| compound | symmetry | case | functional | remark | surface energy per unit area [J/m²] |
|---|---|---|---|---|---|
| PtK3O2 | P4_2/mnm | (1 0 0) slab, 6.3 Å thick film | rev-vdW-DF2 | doubtful: it includes the strain energy of another functional's geometry | 0.54 |
| L12 FePd3 | - | (1 1 1) slab, 6.7 Å thick film | MACE-MPA-0 (machine-learned potential) | - | 1.40 |